r2SCAN gives a (411)-oriented surface of K₃Pb₄Pt₄ (I4̄3m, No. 217) a surface formation energy of 0.53 J/m2. r2SCAN predicts that a (101̄3)-oriented surface of AuSi (P6₃/mmc, No. 194) has a surface formation energy of 0.38 J/m2.